When V substituting for W in TaWS4 [P-6m2] (1 in 4) is calculated with rev-vdW-DF2, the DOS within ~0.4 eV of E_F is 0.477 states/eV per atom.